Computed values

r²SCAN run on tetragonal Mg2Ir5GeB2 (P4/mbm) finished: quadrupole asymmetry parameter for boron = 0.46, max. NQR freq. (B) = 0.118 MHz
r2SCAN+rVV10 run on orthorhombic Sn2GeTe3 (Immm) finished: quadrupole asymmetry parameter for germanium = 0.09
r²SCAN run on tetragonal Mg2Rh5AuB2 (P4/mbm) finished: quadrupole asymmetry parameter for magnesium = 0.19, EFG tensor eigenvalue Vzz for Au = -5.86 ×10²¹ V/m², quadrupole asymmetry parameter for gold = 0.00
r²SCAN run on monoclinic Fe2Ni6Pt (C2/m) finished: quadrupole asymmetry parameter for iron = 0.07, EFG tensor eigenvalue Vzz for Pt = 5.03 ×10²¹ V/m², quadrupole asymmetry parameter for platinum = 0.65
r²SCAN run on tetragonal Hf4NiIr (I422) finished: quadrupole asymmetry parameter for iridium = 0.00, magnitude of the Ir quadrupole coupling constant = 232 MHz, max. NQR freq. (Ir) = 116 MHz
r2SCAN+rVV10 run on Ba4AuGa (P4/mmm) finished: quadrupole asymmetry parameter for gallium = 0.00
r2SCAN+U run on monoclinic Ba2YMoO6 (P2_1/c) finished: quadrupole asymmetry parameter for yttrium = 0.44
r²SCAN run on SrCa3Cu (Pm-3m) finished: quadrupole asymmetry parameter for calcium = 0.00
r²SCAN run on monoclinic Fe4Rh2Pd2Pt (C2/m) finished: quadrupole asymmetry parameter for rhodium = 0.73
r²SCAN run on tetragonal MnFe2Ir (P4/mmm) finished: quadrupole asymmetry parameter for iron = 0.27
r²SCAN run on orthorhombic CrPdPt4 (Pmmm) finished: quadrupole asymmetry parameter for chromium = 0.53
r²SCAN run on monoclinic Mo2Pd3Pt2 (C2/m) finished: quadrupole asymmetry parameter for molybdenum = 0.04, EFG tensor eigenvalue Vzz for Pt = 4.62 ×10²¹ V/m², quadrupole asymmetry parameter for platinum = 0.21
r²SCAN run on tetragonal LaMg4Pt2 (P4_2/mnm) finished: quadrupole asymmetry parameter for lanthanum = 0.19
r²SCAN run on orthorhombic MoNi5Pt6 (Immm) finished: quadrupole asymmetry parameter for molybdenum = 0.42
r²SCAN run on orthorhombic MoNi14Pt (Amm2) finished: quadrupole asymmetry parameter for molybdenum = 0.47, EFG tensor eigenvalue Vzz for Pt = 11.8 ×10²¹ V/m², quadrupole asymmetry parameter for platinum = 0.08
r2SCAN+rVV10 run on triclinic MnOs2O8 (P-1) finished: quadrupole asymmetry parameter for manganese = 0.37, EFG tensor eigenvalue Vzz for Os = -15.1 ×10²¹ V/m², quadrupole asymmetry parameter for osmium = 0.34